Crystal  Symmetry  Functional  Total magnetic moment per atom [μ_B/atom]
Al1 In1 O3  P63/mmc, #194  HSE06  0.00